Calculated properties

crystal; case; functional; remark; result
NH₃ adlayer on the Si-terminated C54 TiSi₂(111) surface; slab area 1.36 × 10⁻¹⁴ cm² per cell; optB88-vdW//rev-vdW-DF2; "not checked against measurements; the surface itself rearranges; at best metastable in rev-vdW-DF2; a forced packing, past saturation"; average E_ads at 5.1 adsorbates/nm², negative for exothermic adsorption -0.25 eV
adsorbed AlF on the (111) surface of iridium; slab area 1.03 × 10⁻¹⁴ cm² per cell; r²SCAN+rVV10//rev-vdW-DF2; not checked against measurements; "average E_ads at 14.5 adsorbates/nm², negative for exothermic adsorption -3.83 eV; average E_ads at 15.5 adsorbates/nm², negative for exothermic adsorption -3.65 eV"